Simulation summary

crystal	symmetry	theory	remark	calculated binding energy of the exciton that the optical gap counts [eV]
Li2InGaSe4	I-4	the Wannier-Mott model (on r²SCAN's masses and permittivity)	by the Wannier-Mott model	0.08